- bixbyite In$_2$O$_3$, vanadium at the In position, at the In site with 6 O neighbors (average distance 2.19 Å), spin moment 1 μB in the +1 charge state and 2 μB in the 0 charge state: HISS (remark: the carrier changes its orbital on the way; the host also self-traps holes; from an extrapolated curve; such barriers missed their lab check, and real ones can be far lower) classical capture barrier from the configuration-coordinate curves (hole capture at charge 0) 0.26 eV
- alpha-quartz SiO$_2$, Be at the Si position, spin-polarized, total moment 0 μB at charge state 0 and 1 μB at charge state -1: r2SCAN (remark: the spin is unsure; a lower electronic state was found; one vibration describes it poorly; such barriers missed their lab check, and real ones can be far lower) classical capture barrier from the configuration-coordinate curves (hole capture at charge -1) 0.04 eV
- diamond-cubic Ge (space group Fd-3m), Bi on Ge's site next to a vacancy of Ge, net spin 1 μB at charge -2 and 0 μB at charge -3: HSE06 (remark: depends on the cell's size; such barriers missed their lab check, and real ones can be far lower) classical capture barrier from the configuration-coordinate curves (electron capture at charge -2) 0.08 eV, Marcus capture barrier (electron capture at charge -2) 0.16 eV, Marcus capture barrier (hole capture at charge -3) 1.56 eV
- α-Al$_2$O$_3$, Pd at the Al position, spin-polarized, total moment 1 μB at charge state -2 and 0 μB at charge state -3: HSE06 (remark: the carrier changes its orbital on the way; such barriers missed their lab check, and real ones can be far lower) classical capture barrier from the configuration-coordinate curves (electron capture at charge -2) 0.01 eV, Marcus capture barrier (electron capture at charge -2) 0.01 eV
- GaN (gallium nitride), Nb at the Ga position, spin-polarized, total moment 1 μB at charge state +1 and 2 μB at charge state 0: HISS (remark: such barriers missed their lab check, and real ones can be far lower) classical capture barrier from the configuration-coordinate curves (electron capture at charge +1) 0.00 eV, Marcus capture barrier (electron capture at charge +1) 0.00 eV, Marcus capture barrier (hole capture at charge 0) 2.41 eV
- monoclinic HfO2 (space group P21/c), vacancy of Hf, net spin 0 μB at charge -2 and 1 μB at charge -3, in a metastable form at charge -3: HISS (remark: one charge is never the lowest (negative U); a lower electronic state was found; the carrier changes its orbital on the way; one vibration describes it poorly; the host also self-traps holes; such barriers missed their lab check, and real ones can be far lower) classical capture barrier from the configuration-coordinate curves (hole capture at charge -3) 0.54 eV, Marcus capture barrier (hole capture at charge -3) 0.11 eV
- diamond cubic Si (space group Fd-3m), interstitial Zr, net spin 3 μB at charge +1 and 2 μB at charge 0: r2SCAN (remark: the spin is unsure; from an extrapolated curve; such barriers missed their lab check, and real ones can be far lower) classical capture barrier from the configuration-coordinate curves (electron capture at charge +1) 0.17 eV
- beta-Si$_3$N$_4$, N interstitial, μ$_{tot}$(q = -2) = 1 μB, μ$_{tot}$(q = -3) = 0 μB, q = -3 in a metastable atomic configuration: HISS (remark: one charge is never the lowest (negative U); such barriers missed their lab check, and real ones can be far lower) classical capture barrier from the configuration-coordinate curves (electron capture at charge -2) 0.04 eV, Marcus capture barrier (electron capture at charge -2) 0.06 eV, Marcus capture barrier (hole capture at charge -3) 1.68 eV
- hexagonal La$_2$O$_3$, Y at the La position, spin-polarized, total moment 0 μB at charge state 0 and 1 μB at charge state -1: HSE06 (remark: from an extrapolated curve; such barriers missed their lab check, and real ones can be far lower) classical capture barrier from the configuration-coordinate curves (electron capture at charge 0) 0.15 eV, Marcus capture barrier (electron capture at charge 0) 0.17 eV
- monoclinic ZrO2 (space group P21/c), Re on Zr's site, net spin 2 μB at charge -1 and 1 μB at charge -2, in a metastable form at charge -1: DD-r2SCAN (remark: one charge is never the lowest (negative U); the spin is unsure; such barriers missed their lab check, and real ones can be far lower) classical capture barrier from the configuration-coordinate curves (electron capture at charge -1) 0.01 eV, Marcus capture barrier (electron capture at charge -1) 0.02 eV
- 4H-SiC (space group P63mc), Cd on Si's site, on the hexagonal site of Si, net spin 2 μB at charge 0 and 1 μB at charge -1: HISS (remark: from an extrapolated curve; such barriers missed their lab check, and real ones can be far lower) classical capture barrier from the configuration-coordinate curves (electron capture at charge 0) 2.34 eV, classical capture barrier from the configuration-coordinate curves (hole capture at charge -1) 0.58 eV
- Si2N2O (space group Cmc21), vacancy of O, net spin 0 μB at charge +2 and 1 μB at charge +1: r2SCAN (remark: one charge is never the lowest (negative U); from an extrapolated curve; such barriers missed their lab check, and real ones can be far lower) classical capture barrier from the configuration-coordinate curves (electron capture at charge +2) 0.72 eV